crystal, space group, theory, remark, formation energy [eV atom⁻¹]
Ta2WNbP4, P-6m2, rSCAN, doubtful: it includes the strain energy of another functional's geometry, -0.92
LaInTe2, Amm2, PET-OMAD-S (machine-learned potential), -, -1.04
Sr3AsSb, Pmmn, HSE06, -, -1.22
Sc2HfIr2, P-3m1, PET-MAD-S 1.6 (machine-learned potential), -, -0.94